Calculated properties

With optB86b-vdW, we obtain for BiGaO3 (space group R3c, no. 161) a net magnetization of 0.0 μB per atom. With r²SCAN, we obtain for MnAg2Au2 (space group C2/m, no. 12) a net magnetization of 0.9 μB per atom. Calculations on Cu3O2 (space group I41/amd, no. 141) with r²SCAN+U yield a net magnetization of 0.0 μB per atom. With r²SCAN+U, we obtain for Cd2VSbO6 (space group P21/c, no. 14) (remark: the magnetic order is undecided) a net magnetization of 0.2 μB per atom.